First-principles data

crystal	symmetry	functional	electron DOS mass [mₑ]	valence-band DOS effective mass [mₑ]	smallest vertical gap to the next band up among states near the conduction band edge [eV]	electron effective mass in the lightest direction [mₑ]	effective electron mass mn* in the direction of largest mass [mₑ]	abs(Ec↑ − Ec↓) [eV]
PbMgCdO4	Imma	r²SCAN+rVV10	0.23	12.61	2.34	0.21	0.26	0.00
Ba3HfTa4O15	Pc	r²SCAN+rVV10	2.58	7.40	0.00	0.42	5.67	0.00
double perovskite La2MgSnO6	-	r²SCAN+rVV10	0.69	1.67	0.41	0.58	0.86	0.00
KBaBiWO6	F-43m	r²SCAN+rVV10	2.50	0.84	0.29	1.08	1.08	0.00